Simulation summary

missing O atom with H added, near the boundary of amorphous SiO2 on amorphous InGaZnO4, d_int = 5.6 Å (in a-SiO2, from interface #1) | HISS (remark: one site in one model; the passivant doesn't stay bonded at the defect; an unsure charge correction; its depth differs with its charge; the same calculation in HSE06 missed its lab check) | transition level above valence band of amorphous InGaZnO4 (+3/+1): 2.79 eV